Computed values

r2SCAN run on tetragonal Fe7Pb (I4/mmm) finished: density of states within about 0.2 eV of the Fermi level = 0.532 states/eV per atom, spin polarisation near the Fermi level = -33.78 %, largest spin moment on one atom = 2.692 μB
HSE12 run on tetragonal MnNi6Cu (P4/mmm) finished: density of states within about 0.2 eV of the Fermi level = 0.395 states/eV per atom, spin polarisation near the Fermi level = -54.69 %, largest spin moment on one atom = 4.066 μB
r2SCAN run on cubic YCuO3 (Pm-3m) finished: density of states within about 0.2 eV of the Fermi level = 0.199 states/eV per atom, shear modulus (Hill average) = 95.74 GPa, Young's modulus (Hill average) = 248.6 GPa, elastic constant C11 = 381.4 GPa, elastic constant C12 = 117.1 GPa, elastic constant C44 = 77.00 GPa
BLYP run on cubic CrNi7 (Fm-3m) finished: density of states within about 0.2 eV of the Fermi level = 1.688 states/eV per atom, spin polarisation near the Fermi level = -18.31 %, largest spin moment on one atom = 2.017 μB
OFR2 run on orthorhombic TiNb6In (Amm2) finished: density of states within about 0.2 eV of the Fermi level = 0.962 states/eV per atom
r2SCAN run on tetragonal ZrHg2Sb (I-4m2), -1.6% (001) biaxial strain finished: density of states within about 0.2 eV of the Fermi level = 0.449 states/eV per atom, mean Fermi velocity = 4.858 10⁵ m/s, energy relative to the unstrained cell = 5.493 meV/atom, mean in-plane stress, positive in tension = -2.633 GPa
MGGAC run on rhombohedral Cu3Ni3C2 (R32) finished: density of states within about 0.2 eV of the Fermi level = 0.411 states/eV per atom
PBEsol run on orthorhombic MoRu6Co (Cmm2), -1.6% strain applied along the [010] axis finished: density of states within about 0.2 eV of the Fermi level = 0.923 states/eV per atom, energy relative to the unstrained cell = 5.873 meV/atom, uniaxial stress, positive in tension = -8.819 GPa
r2SCAN run on tetragonal MgHf3N4 (I4/mmm), +2.25% strain applied along the [001] axis finished: density of states within about 0.2 eV of the Fermi level = 0.188 states/eV per atom, uniaxial stress, positive in tension = 9.574 GPa
mBEEF run on cubic Pd6Ag2B (Fm-3m) finished: density of states within about 0.2 eV of the Fermi level = 0.383 states/eV per atom
PBEsol run on monoclinic Co4Cu5Ni (P2/m), uniaxial ε_[100] = +1.6%, ε_⊥ = 0 finished: density of states within about 0.2 eV of the Fermi level = 1.116 states/eV per atom, spin polarisation near the Fermi level = -66.12 %, largest spin moment on one atom = 1.668 μB, energy relative to the unstrained cell = 2.381 meV/atom, uniaxial stress, positive in tension = 4.630 GPa
HSE06 run on Sc4In3Se (Cmmm) finished: density of states within about 0.2 eV of the Fermi level = 0.524 states/eV per atom
PBEsol run on rhombohedral Nb3CrC3 (R3m) finished: density of states within about 0.2 eV of the Fermi level = 0.299 states/eV per atom
r2SCAN run on tetragonal BaRuPF (P4/nmm) finished: density of states within about 0.2 eV of the Fermi level = 0.246 states/eV per atom
OFR2 run on tetragonal Mo2RhCo (P4/mmm) finished: density of states within about 0.2 eV of the Fermi level = 0.652 states/eV per atom, mean Fermi velocity = 5.223 10⁵ m/s
PBEsol run on Sr2CrO3H (Immm) (remark: not the ground state) finished: density of states within about 0.2 eV of the Fermi level = 0.209 states/eV per atom, spin polarisation near the Fermi level = 98.15 %, shear modulus (Hill average) = 72.87 GPa, Young's modulus (Hill average) = 182.1 GPa, largest spin moment on one atom = 2.256 μB, Poisson's ratio (Hill average) = 0.249
PBEsol run on tetragonal Nb3CuFe2 (P4/mmm) (remark: doubtful: it relaxed to a cell whose proportions differ from the given one's by over 8%) finished: density of states within about 0.2 eV of the Fermi level = 1.029 states/eV per atom, spin polarisation near the Fermi level = 32.68 %, largest spin moment on one atom = 0.994 μB
SCAN+rVV10 run on trigonal HfMoNb (P3m1) finished: density of states within about 0.2 eV of the Fermi level = 0.921 states/eV per atom, mean Fermi velocity = 4.268 10⁵ m/s, energy relative to the P4/nmm structure = 18.03 meV/atom
PBEsol run on monoclinic Ta2CrFeRu2 (C2/m), +1.5% strain applied along the [100] axis finished: density of states within about 0.2 eV of the Fermi level = 1.054 states/eV per atom, spin polarisation near the Fermi level = -12.76 %, largest spin moment on one atom = 1.332 μB, energy relative to the unstrained cell = 3.071 meV/atom, uniaxial stress, positive in tension = 4.558 GPa
SOGGA run on orthorhombic Cd3Hg2S4Se (Imm2) finished: density of states within about 0.2 eV of the Fermi level = 0.326 states/eV per atom
HSE06 run on tetragonal Ta3W2 (I4/mmm) finished: density of states within about 0.2 eV of the Fermi level = 0.751 states/eV per atom, shear modulus (Hill average) = 47.24 GPa, Young's modulus (Hill average) = 133.1 GPa, elastic constant C11 = 345.8 GPa, elastic constant C12 = 171.9 GPa, elastic constant C13 = 202.1 GPa [measured: Ta0.6W0.4 (alloy, Im-3m): Young's modulus = 290 GPa (polycrystal, powder metallurgy, read from smoothed curve)]
PBEsol run on tetragonal SrCaCu2O4 (I4/mmm) finished: density of states within about 0.2 eV of the Fermi level = 0.184 states/eV per atom
r2SCAN run on trigonal IrAlCoCu (P3m1) finished: density of states within about 0.2 eV of the Fermi level = 0.741 states/eV per atom, mean Fermi velocity = 3.210 10⁵ m/s, spin polarisation near the Fermi level = -30.52 %, largest spin moment on one atom = 1.581 μB
r2SCAN run on AmOI, two-dimensional crystal (remark: doubtful) finished: density of states within about 0.2 eV of the Fermi level = 0.463 states/eV per atom, spin polarisation near the Fermi level = 100 %